First-principles data

A pair made of Sc at the Ga position and Ge at the Ga position (Sc_Ga–Ge_Ga) in gallium nitride (charge +1, atom: Ge with 4 N at 1.86 to 1.89 Å, part of the defect) was studied in r²SCAN, where its Bader charge of Ge (ground state) equals 2.03 e.
A surface Ge atom (bonded to 3 Ge, and to N of the adsorbate; 0.6 Å below the adsorbate-free surface's top heavy atom) beside intact adsorbed benzotriazole on clean Ge(100)-p(2×2) with buckled dimers (0.78 nm⁻² coverage) was studied in r2SCAN on r2SCAN+rVV10 geometries, where its Bader charge of Ge (ground state) equals 0.30 e and its Bader charge of Ge (with the core hole, counting its charge) equals 0.13 e.
Within r²SCAN, germanium interstitial in amorphous Ru50Zr50 (initial guess: largest voids, structure relaxed, mean across sites) (remark: a learned potential made the glass) is found to have a Bader charge of Ge (at the easiest hop's saddle) of -0.97 e, a Bader volume of Ge (at the easiest hop's saddle) of 20.9 Å³, a magnetic moment of Ge (at the easiest hop's saddle) of 0 μB and a distance from Ge to its nearest atom (at the easiest hop's saddle) of 2.42 Å.
Within r²SCAN, vacancy-mediated migration of Ge in trinickel silicide (space group Pm-3m) (Ge substituting for Ni together with an Ni vacancy as the initial state, whose lowest-energy solute-vacancy complex places Ge on an Si site) is found to have a Bader charge of Ge (at the transition state) of 0.16 e, a magnetic moment of Ge (at the transition state) of 0 μB, a relaxation volume (at the transition state) of 2.8 Å³, a shortest Ge-Ni distance (at the transition state) of 2.37 Å and a shortest Ge-Si distance (at the transition state) of 2.64 Å.
Within r²SCAN, a Ge interstitial defect (Ge_i) in trimolybdenum silicide (space group Pm-3n) is found to have a Bader charge of Ge of -1.15 e, a magnetic moment of Ge of 0 μB, a relaxation volume of 21.8 Å³, a shortest Ge-Si distance of 2.13 Å and a shortest Ge-Mo distance of 2.41 Å.